Calculated properties

Crystal & Space group & System & Functional & Remark & Result \\
\hline
wurtzite AlN & - & hafnium substitutional on aluminum neighboring a silicon substitutional on aluminum, charge +1, spin 1/2, about C1 symmetry, nucleus: Al with 4 N at 1.87 to 1.95 Å, 3.26 Å from the atom with the most spin & HSE & sensitive to the k-mesh; rough, as it's sensitive to the k-mesh; the isotropic part lacks core polarization & smallest-magnitude principal value of the ²⁷Al hyperfine tensor 11.9 MHz; intermediate-magnitude principal component of A(²⁷Al) 12.7 MHz; largest-magnitude principal component of A(²⁷Al) 16.0 MHz \\
amorphous InGaZnO4 & - & O atom (bonded to 1 In, 1 Ga and 1 Zn; 3.47 Å from the defect) at an O vacancy (charge +2; the missing O was bonded to 2 In and 2 Ga; nearest metals In at 2.2 Å, Ga at 2.3 Å, Ga at 2.4 Å, In at 2.7 Å and Ga at 3.3 Å) & r²SCAN & such values missed their lab check; a learned potential made the glass; the sign means little, as η is near 1 & ¹⁷O NMR quadrupolar coupling parameter C_Q -4.34 MHz; ηQ 0.98 \\
cuprite Cu2O & - & nitrogen substitutional on oxygen neighboring a missing oxygen atom, charge 0, Cs but nearly C2v symmetry, local vibrational mode: the 3rd highest of 3 & r²SCAN & may lie within the host's longitudinal optical band & fraction of the mode's kinetic energy localized on the defect's N atom 0.74; kinetic energy fraction of the mode localized on the larger contributor of the 2 Cu neighbors at 1.81 Å from the defect N 0.11; mode KE fraction on one Cu at 1.81 Å from defect N (lower of 2 values) 0.06; vibration angle of the defect's N atom from a ⟨110⟩ direction 9 degrees \\
amorphous oxide with a metal composition of In:Ga:Zn = 1:2:1 & - & O atom (bonded to 1 In, 1 Ga and 1 Zn at 1.82 to 2.04 Å), sample 6, generated by quenching, no defect introduced & LAK on r2SCAN geometries & such values missed their lab check; a learned potential made the glass & ¹⁷O NMR quadrupolar coupling parameter C_Q 5.26 MHz \\
BF2 on the (100) surface of rhodium & - & - & r2SCAN+rVV10//rev-vdW-DF2 & the same calculation in rev-vdW-DF2 missed its lab check & E_f [HF(g)/BH3(g)/H2(g) reference] -3.94 eV \\
wurtzite BeO & - & nitrogen substitutional on oxygen, charge state q = 0, spin S = 1/2 & r2SCAN + T-matrix & not checked against measurements; leaves out scattering by the defect's spin or reorientation & lowest resonance frequency of phonon scattering from scattering phase shifts, sharp and broad resonances alike 15 THz \\
ordered Hf0.5Zr0.5O2 & No. 7 & gallium substitutional on hafnium neighboring a nitrogen substitutional on oxygen, polar orthorhombic phase, Hf and Zr in alternate (001) planes, charge +1, spin 1/2, on the O site with 2 Hf and 1 Zr at a mean 2.11 Å, about C1 symmetry, nucleus: O with 1 Hf at 2.11 Å, 2 Zr at 2.11 to 2.23 Å and 1 Ga at 2.15 Å, 2.97 Å from the atom with the most spin & HSE & - & principal component of A(¹⁷O) with the smallest absolute value -1.14 MHz; intermediate-magnitude principal value of the ¹⁷O hyperfine tensor -1.19 MHz; oxygen-17 hyperfine interaction tensor eigenvalue farthest from zero -4.53 MHz; core-polarization contribution to the ¹⁷O isotropic hyperfine coupling constant 0.61 MHz \\
α-Al2O3 & No. 167 & carbon substitutional on oxygen neighboring an yttrium substitutional on aluminum, charge 0, spin 1, about C1 symmetry, nucleus: O with 3 Al at 1.83 to 2.02 Å and 1 Y at 2.26 Å, 2.69 Å from the atom with the most spin & r2SCAN on HSE06 geometries & - & ¹⁷O CQ 2.67 MHz; spin-up minus spin-down electron count in the atom's Voronoi cell 0.053 electrons \\
Ba-doped polar orthorhombic Hf0.5Zr0.5O2 (Pca2₁) with Ba on 6.25% of cation sites and charge-compensating vacancies on 3.12% of O sites & - & 0% biaxially strained (111) film, disorder represented by a single Hf15Zr15Ba2O62 SQS, concerted polarization flip via Pbcm as the oxygens pass between cations from one side of their plane to the other & DFT-LDA & the same calculation in r2SCAN+rVV10 missed its lab check; real films switch at far lower fields & intrinsic coercive field from max. dE/dP along the path, forward switching 19.0 MV/cm; backward intrinsic coercive field (maximum-slope estimate from the switching path) 17.1 MV/cm \\
α-cristobalite SiO2(101) surface with 4.9 single silanol groups/nm² & - & reaction Al-O-H* + SiMe3(NMe2) → Al-O-SiMe3* + HNMe2 (next cycle's ligand exchange; following O-H* + AlMe3 → O-AlMe2* + CH4 and then O-AlMe2* + H2O → O-AlMe(OH)* + CH4 and then O-AlMe(OH)* + H2O → O-Al(OH)2* + CH4; the grafted Al is bonded to one O and one OH of the surface), simulation box cross-sectional area: 1.63 nm2 & HSE06-D3(BJ)//r2SCAN+rVV10 with a ωB97M-V cluster correction & r2SCAN+rVV10 missed its lab check on barriers; a higher saddle may lie on the way; the barrier may be largely the molecule's release from another site; the saddle covers only a later part of the step; the starting surface has a lower form & forward barrier from the adsorbed state 1.29 eV; saddle-point energy relative to the reactant asymptote -0.02 eV \\
the reaction Zr(MeCp)* + H* → Zr* + MeCpH* on Al-terminated D023-ZrAl3(110) & - & MeCpH: 1-methylcyclopentadiene & harmonic transition-state theory on r2SCAN+rVV10//rev-vdW-DF2 & the same calculation in rev-vdW-DF2 missed its lab check on barriers; the path's real top is probably higher; only an estimate, as no saddle converged & log10 of the reverse rate constant in s⁻¹ at 300 °C, per site at unit coverages 7.9 \\
Si42C10O64 model of amorphous silicon oxycarbide containing 9 at.% carbon and no hydrogen & - & reaction Si-O + HBr → Si-Br + H-O of one molecule with one Si-O bond, one site picked for a low-lying TS, d(Si–O) = 1.68 Å, ∠Si–O–Si = 125°, attacked Si bound to 3 O + 1 C, leaving O to 2 Si & r2SCAN+rVV10 & barely checked against measurements; the glass is a bond-switching model; probably about 0.2 eV too low, to judge by coupled cluster on molecules & ETS (vs. free gas + empty glass) 0.11 eV; Ea (from the molecule's lowest state next to the bond) 0.62 eV \\
Hf(NH3)I2* dissociation into HfI2* and NH3* on the Hf/N-terminated HfN(100) surface & - & - & RPBE//rev-vdW-DF2 & this method puts whole depositions too far uphill & energy change of the surface reaction, each species adsorbed on its own -0.03 eV \\
monoclinic Ga2O3 & - & beryllium substitutional on gallium neighboring a lithium substitutional on gallium, lowest formation energy configuration for each q & HSE & the supercell may bias an open shell's anisotropy; not checked against measurements & strain derivative of the defect formation energy, dE_f/dε, for biaxial tension in the (001) plane, q = -2, EF at the VBM 4 meV/%; formation energy strain slope, uniaxial tension ∥ [100], q = -2, EF − E_VBM = 0 -20 meV/% \\
the gas-phase abstraction NiCl2 + GeH3 → NiCl + GeH3Cl & - & - & PBE0-D3(BJ)//ωB97X-D3(BJ) & the same calculation in ωB97M-V missed its lab check on activation energies & transition-state enthalpy (298 K, doublet, step 1 of 2) relative to infinitely separated reactants -150.9 kJ/mol \\
third intermediate in the aqueous cleavage of the Si-O bond of Si(OSiH3)2F-OSiH3 (a cluster model of SiO2) by HF with H3O⁺ & - & 3 further explicit waters, etchant at 1 mol/L, its parts already together, associative path; at this point: adduct & B3LYP-D4/C-PCM & - & distance between the central Si and the leaving O 1.925 Å \\
gas-phase ion-pair formation e⁻ + CH2NMe2 → NMe2⁺ (rearranged) + CH2⁻ + e⁻ & - & parent molecule: dimethylaminomethyl radical & ωB97M-V//ωB97X-D3(BJ) & not checked against measurements & thermodynamic energy threshold E_thr at 0 K 9.24 eV \\
amorphous oxide with a metal composition of In:Ga:Zn = 2:1:1 & - & In atom (bonded to 6 O; 3.60 Å from the defect) at an O vacancy (charge 0; the missing O was bonded to 1 In and 2 Ga; nearest metals Ga at 1.1 Å, Ga at 1.7 Å, In at 2.6 Å, In at 3.0 Å and Zn at 3.3 Å) & r²SCAN & not checked against measurements; a learned potential made the glass; with the core hole its sign may differ & initial-state chemical shift of the In 1s binding energy from its mean in the defect-free film -0.15 eV; initial-state In 1s core-level shift (CLS) from the same atom's binding energy in the pristine structure -0.16 eV \\
an N vacancy near the interface of Si3N4 on the polar faces of Al0.25Ga0.75N & - & 1.4 Å into the Al0.25Ga0.75N from interface 1, the metal face, (0001), of Al0.25Ga0.75N against Si3N4, at a site bonded to 4 Ga & TASK & one site in one model; one charge is only metastable; the same calculation in HSE06 missed its lab check & Fermi level position above the Al0.25Ga0.75N VBM where the stable charge state changes between +2 and +1 -0.02 eV \\
borophosphosilicate glass with three B and two P to 14 Si (modelled as Si28B6P4O75) & - & reaction P-O + CH3OH → P-OCH3 + H-O of one molecule with one P-O bond, at one 1.57 Å bond picked as typical, with the attacked P bonded to 4 O, and the leaving O to 1 P and 1 Si at an angle of 163° to the bond & rev-vdW-DF2 on r2SCAN+rVV10 geometries & the same calculation in r2SCAN+rVV10 missed its lab check on reaction energies; the glass is a bond-switching model & E(product) − E(empty glass) − E(free molecule) 0.22 eV \\
monoclinic HfO2 & - & lutetium substitutional on hafnium neighboring a tin substitutional on hafnium, charge +1, spin 1, about C1 symmetry, nucleus: O with 3 Hf at 2.14 to 2.21 Å and 1 O at 2.26 Å, 4.52 Å from the atom with the most spin & HSE & - & principal component of A(¹⁷O) with the smallest absolute value 19.8 MHz; intermediate-magnitude principal value of the ¹⁷O hyperfine tensor 20.1 MHz; oxygen-17 hyperfine interaction tensor eigenvalue farthest from zero -123 MHz; core-polarization contribution to the ¹⁷O isotropic hyperfine coupling constant 40.9 MHz \\
Sn_Al substitutional defect at the (112) symmetric [1-10]-tilt grain boundary in θ-CuAl2 & - & solute on the Al site 1.1 Å away from the interface plane, boundary area of 0.83 nm² per solute atom & r²SCAN & not checked against measurements & bulk-to-segregation-site energy difference for the solute, substitutional in bulk CuAl2 as reference (negative = exothermic segregation) 0.13 eV \\
the reaction Ta(CH3)3Cl2* → Ta(CH3)2Cl2* + CH3* on Si-terminated TaSi2(10-12) precovered with 13.8 H per nm² & - & 1.53 nm² cell & r2SCAN+rVV10//rev-vdW-DF2 & the same calculation in rev-vdW-DF2 missed its lab check on clean surfaces' barriers; the surface itself rearranges; it binds differently on the clean surface & ΔΔE_TS (covered − clean, each vs. gas phase) 1.28 eV \\
amorphous In-Zn oxide (In:Zn = 2:1) & - & O atom (bonded to 2 In and 2 Zn; 3.32 Å from the defect) at an O vacancy (charge +2; the missing O was bonded to 4 In; nearest metals In at 2.1 Å, In at 2.3 Å, In at 2.5 Å, In at 2.6 Å and In at 3.3 Å) & LAK on r2SCAN geometries & such values missed their lab check; a learned potential made the glass & ¹⁷O NMR quadrupolar coupling parameter C_Q 2.62 MHz \\